Computed values

| Crystal | Symmetry | Case | Method | Remark | Surface energy per unit area [J/m^2] | observed |
|---|---|---|---|---|---|---|
| TiSiC2 | P3m1 | (11-20) surface, 9.7 Å film | r2SCAN meta-GGA | doubtful: it includes the strain energy of another functional's geometry | 2.01 | - |
| (110) rock-salt TaC surface | - | film thickness 4.7 Å | PET-OMAD-S (machine-learned potential) | - | 3.58 | TaC (phase not stated): mean surface energy = 1.29 J/m² (1373 K) |
| Ga2AsSb | Pmc21 | (010) surface, 14.6 Å film | GGA-PBE | - | 0.39 | - |
| (100) Si3C2Ge surface | Imm2 | film thickness 9.4 Å | PET-OMAD-S (machine-learned potential) | - | 1.58 | - |